Calculated properties

Calculations on an N atom (bonded to 1 C at 1.39 Å, 2 Ti at 1.99 to 2.27 Å and 1 Ta at 2.21 Å; bonded to the added C; 1.4 Å outside the electrode's outer plane) at C on O's site (in the electrode's outer plane) in a stack of amorphous Ta2O5 between TiN(001) electrodes with 5.2 more O per nm² with r2SCAN ΔSCF (remark: atoms' shifts narrowly missed their lab check; one small model of the interface; includes a wider rearrangement of the stack; atoms move off their sites) yield a N 1s BE shift vs. the same atom without the defect of 0.94 eV.
With r2SCAN meta-GGA, we obtain for Ti on La's site in hexagonal La2O3 [P-3m1] (net spin 0 μB at charge +1 and 1 μB at charge 0) (remark: the host also self-traps holes; such energies were too low in their lab check) an E$_{em}$ for hole capture at q = 0 (vertical, if radiative) of 2.33 eV.
With r2SCAN meta-GGA, we obtain for interstitial fluorine in an amorphous HfO$_{2}$–amorphous SiO$_{2}$ dielectric stack between TiN(001) electrodes, O-rich by 1.7 atoms per nm² (2.6 Å inside the electrode from interface 1 (with the amorphous HfO2), 8.6×10¹³ per cm²) (remark: one site in one model) a shortest bond distance from the F atom, to a neighboring Ti of 2.010 Å and a Bader charge on F of -0.83 e.
Calculations on gaseous MoCl5(OSiMe3)⁻ (doublet, anion of: pentachloro(trimethylsiloxo)molybdenum) with ωB97X-D3(BJ) yield a ∠(Cl–Mo–O)_max of 172 degrees.
Calculations on gaseous TaH2 (name: tantalum dihydride) with r2SCAN-D4//ωB97X-D3(BJ) (remark: not checked against measurements; a ground state's spin is unsure; this method's vertical and adiabatic electronic energies are in an impossible order, so at least one is poor) yield an adiabatic electron affinity of 0.77 eV.
With r2SCAN+rVV10, we obtain for the reaction F* + BF2* → BF3 (ligand's removal by a reducing agent's fragment; following BF3 → BF2* + F*; the grafted B is bonded to three Ta of the surface) on bare Ta(110) (1.23 nm² cell) a d(B–F) at the TS (bond formed) of 1.57 Å, a TS bond length r(B–Ta), shortest of 3 bonds broken in the reaction of 2.58 Å, a TS bond length r(B–Ta), longest of 3 bonds broken in the reaction of 4.26 Å, a TS bond length r(F–Ta), shortest of 4 bonds broken in the reaction of 2.19 Å, a TS bond length r(F–Ta), longest of 4 bonds broken in the reaction of 3.29 Å and a lower bound on ν‡ (imaginary mode, absolute value) of 57 1/cm.
With GGA-PBEsol, we obtain for the band of the rock of CH2 bonded to C and Ru (mixed with the rock of CH3 bonded to C; C-C stretch of CH3 bonded to C; the higher in wavenumber of 2 such; one mode per cell) at the reacting site after the step Ru(dmbd)(CO)3 → Ru(dmbd)(CO)2* + CO* (dmbd = 2,3-dimethylbutadiene) on uncovered (110) face of molybdenum (lateral cell size 1.1 nm²) (remark: such values missed their lab check in r2SCAN+rVV10; the product may have lower forms) a vibrational frequency in the harmonic approximation of 1161 1/cm.
With r2SCAN meta-GGA, we obtain for Ge migration by the vacancy mechanism in TiTaN2 [I41/amd] (an ordered alloy, on N's site, paired with a vacancy of N) (remark: this method missed its lab check; diffusion in real samples may be far faster) an activation energy of diffusion with equilibrium vacancies, referenced to N$_{2}$ of 4.20 eV.
With one-shot HSE06 on r2SCAN+rVV10 orbitals and geometries, we obtain for a free-standing (112) film of 8 cation layers cut from tetragonal (P42/nmc) HfO2 (indexed on a 3.6 × 3.6 × 5.2 Å cell, with 1 × (3 O replaced by 2 N) on each face per 36 Å² cell) (remark: this method missed its lab check; it may have no barrier to the lower form; only metastable; the k-mesh can miss a band edge) an ionization energy from the bulk VBM averaged over both surfaces of 7.03 eV.
Calculations on a free-standing 3.11 nm thick (110) film of CuAl2 [I4/mcm] (29 atomic layers, both faces Al-terminated and cut 1.35 Å above the next Al layer, with 4.9 O atoms/nm² adsorbed in an ordered layer on the top face, 300 K, current along [001], by projection on atomic spheres) with r2SCAN meta-GGA yield a layer-resolved ballistic conductance fraction (layer 24 from the top, Al plane) of 1.6 %, a layer-resolved ballistic conductance fraction (layer 25 from the top, Al plane) of 3.1 %, a layer-resolved ballistic conductance fraction (layer 26 from the top, Al plane) of 1.4 %, a layer-resolved ballistic conductance fraction (layer 27 from the top, Cu plane) of 7.5 %, a layer-resolved ballistic conductance fraction (layer 28 from the top, Al plane) of 1.3 % and a layer-resolved ballistic conductance fraction (layer 29 from the top, Al plane) of 3.2 %.
Calculations on Pt incorporated on the Zr sublattice in baddeleyite (ZrO$_{2}$) (charge +2, spin 1, about C1 symmetry, nucleus: O with 1 Pt at 1.93 Å and 2 Zr at 2.12 to 2.20 Å, 2.66 Å from the atom with the most spin) with PBEsol on HSE06 geometries (remark: a lower, rearranged state exists) yield a Fermi contact hyperfine coupling a$_{iso}$ of ¹⁷O of -2.93 MHz, a ¹⁷O anisotropic hfi parameter (A∥ − a)/2 of -7.05 MHz, a ¹⁷O quadrupolar coupling constant C$_{Q}$ of -6.67 MHz and a spin density integrated over the atom's Voronoi cell of 0.142 electrons.
With r2SCAN with HSE06 band edges, we obtain for Re on Ga's site in GaAl7N8 [Cm] (an ordered alloy, with the pure elements as reservoirs) (remark: not checked against measurements) a defect formation energy E^f for a mid-gap Fermi level of 4.67 eV and a thermodynamically stable charge state at E$_{F}$ = E$_{VBM}$ + E$_{g}$/2 of 1 e.
With DD-RSH-CAM, we obtain for Cu on Si's site in Si2CN4 [Aea2] a shortest Cu–N separation, defect charge -1 of 1.89 Å, an off-center distance of the Cu dopant, charge state -1 of 0.40 Å, a shortest Cu–N separation, defect charge -2 of 1.93 Å, an off-center distance of the Cu dopant, charge state -2 of 0.22 Å, a shortest Cu–N separation, defect charge -3 of 1.98 Å and an off-center distance of the Cu dopant, charge state -3 of 0.31 Å.
Calculations on Cr at the Cu/TaN coincidence phase boundary, (111) plane of Cu against the N-terminated (0001) plane of WC-type TaN (most energetically favourable site, 1 impurity atom per 0.66 nm², cell matching 4:3, misorientation 30°, strain on TaN -0.6%/-0.6%) with r2SCAN meta-GGA (remark: an idealized interface, with no sites tried inside the TaN; the two sides sheared, so it depends on the coverage) yield a distance between the chromium solute and its closest nitrogen neighbor of 1.93 Å, a distance between the chromium solute and its closest copper neighbor of 2.51 Å, an atoms-in-molecules (AIM) charge of the Cr solute atom of 1.22 e, a Hirshfeld magnetic moment of the Cr solute of 2.50 Bohr magnetons and a volume of the Voronoi polyhedron around the Cr solute of 10.7 Å3.
Calculations on the recoil ejection of O from the surface of bare amorphous Al$_{2}$O$_{3}$ (outermost O atom with 2 O-Al bonds to the surface, 11.21 eV recoil along the outward surface normal, 1.11 nm² cell, 0 K, single trajectory) with r2SCAN molecular dynamics (remark: a learned potential made the glass) yield an atomic-sphere magnetic moment of the O at t = 56.4 fs of 1.37 Bohr magnetons, an atomic-sphere magnetic moment of the O at t = 71.29 fs of 1.39 Bohr magnetons and an atomic-sphere magnetic moment of the O at t = 89.53 fs of 1.40 Bohr magnetons.
With r2SCAN meta-GGA, we obtain for V [Im$\bar{3}$m] (under uniaxial tension along [100], all other stress components relaxed) (remark: not checked against measurements; in r2SCAN an instability sets in before the peak) an engineering strain corresponding to the ideal tensile strength of 17.5 %.
With r2SCAN meta-GGA, we obtain for interstitial He at the 90° Shockley partial in Si [Fd-3m] (Burgers vector 1/6⟨112⟩, line along ⟨110⟩, glide plane (111), core structure: glide set, with the double-period reconstruction, one defect per 15.4 Å of line) a nearest-neighbour distance of He in the bulk, charge state 0 of 2.40 Å, a q_Löwdin(He), bulk, defect charge 0 of 0.06 e and a V$_{rel}$ in bulk (charge state 0) of 4.4 Å3.
Calculations on the elementary step H$_{2}$O* → OH* + H* on PF$_{3}$-covered Rh(111) with 3.0 preadsorbed PF$_{3}$ per nm² (simulation cell of 1.01 nm² in the surface plane) with harmonic transition-state theory on r2SCAN+rVV10//rev-vdW-DF2 (remark: the same calculation in rev-vdW-DF2 missed its lab check on clean surfaces' barriers; the slab's lower magnetic state isn't used) yield a log10(k$_{1}$/s⁻¹), forward step, T = 200 °C of 3.4, a log10(k$_{1}$/s⁻¹), forward step, T = 300 °C of 5.0, a log10(k$_{1}$/s⁻¹), forward step, T = 400 °C of 6.1, a log10 of the site-normalized backward rate constant in s⁻¹ at unit coverages, 300 °C of 3.9 and a log10 of the reactive sticking coefficient at 300 °C, neglecting site blocking by the layer of -4.4.
With TASK, we obtain for interstitial H near the interface of amorphous Y2O3 on amorphous SiO2 (3.8 Å into the amorphous Y2O3 from interface 1, bonded to 1 O at charge +2, bonded to 3 Y at charge -1) (remark: one site in one model; shallow levels aren't counted; its depth differs with its charge) a stable charge state at the a-Y$_{2}$O$_{3}$ VBM of 1 e and a thermodynamically stable charge state for E$_{F}$ at the a-Y$_{2}$O$_{3}$ CBM of -1 e.
With r2SCAN meta-GGA, we obtain for F-43m InSb containing 9.0×10²⁰ cm⁻³ of Mg_In defects (6.25% of In sites) (periodically repeated neutral impurity, at the pure host's r2SCAN+rVV10 lattice constants, SOC not included) (remark: not checked against measurements) a M$_{rms}$·V$_{cell}$ for dopant scattering of holes (q = 0.68 Å⁻¹, states 0.27 eV from E$_{v}$) of 30 eV Å³.
With DD-PBE0 on HSE06 geometries, we obtain for a Ga-on-As antisite adjacent to a Ga-on-As antisite in zinc-blende GaAs [F$\bar{4}$3m] (charge 0, spin 1, about Cs symmetry, nucleus: As with 4 Ga at 2.45 to 2.47 Å, 3.91 Å from the atom with the most spin) (remark: the ground state is unsure) a C$_{Q}$(⁷⁵As) of 18.5 MHz and a spin density integrated over the atom's Voronoi cell of 0.114 electrons.
With r2SCAN meta-GGA, we obtain for in-plane Ru diffusion at the Ir(111)/TiN(111) coincidence interface (Ti-terminated TiN) (16:13 lattice match, 13.9° rotation, strains of 0.8% and 0.8% in TiN) (remark: this method missed its lab check; an idealized interface; metastable, as the host can rebuild around the defect; not relaxed in its magnetic state) an E$_{seg}$ relative to the most stable bulk Ir site (negative = bound) of 0.04 eV.
Calculations on the reaction HCOOH* → COOH* + H* on Ru(0001) precovered with 5.9 O per nm² (1.02 nm² cell) with harmonic transition-state theory on RPBE//rev-vdW-DF2 (remark: the barrier may be too high, as the path starts above the reactants' lowest state) yield a log10(k$_{1}$/s⁻¹), forward step, T = 200 °C of 1.4, a log10(k$_{1}$/s⁻¹), forward step, T = 300 °C of 3.3, a log10(k$_{1}$/s⁻¹), forward step, T = 400 °C of 4.6 and a log10 of the site-normalized backward rate constant in s⁻¹ at unit coverages, 300 °C of 4.9.
With RPBE//rev-vdW-DF2, we obtain for Rh(CH$_{2}$CHCH$_{2}$)(CO) on MnP-type RhSi(011) (axes b < a < c), Si termination, precovered with 15.2 Si per nm² (simulation cell of 1.58 nm² in the surface plane) (remark: the same calculation in rev-vdW-DF2 missed its lab check on clean surfaces; the clean surface was searched harder than the layer) an adsorption energy relative to that on the clean surface (positive = destabilized) of 0.32 eV.